First-principles data

initially adsorbate-free Cu(110) slab with Cl added at an areal density of 5.6 nm⁻², recoil ejection of Cl from the surface, 4.052 eV Cl recoil perpendicular to and away from the surface, outermost site, 2 Cl–Cu surface bonds, cell area 0.72 nm², 0 K, one run / r2SCAN molecular dynamics / Cl restoring force (t = 13.05 fs): 2.22 eV/Å / Cl restoring force (t = 24.71 fs): 2.02 eV/Å / Cl restoring force (t = 42.17 fs): 1.33 eV/Å / Cl restoring force (t = 64.97 fs): 0.77 eV/Å / Cl restoring force (t = 87.19 fs): 0.34 eV/Å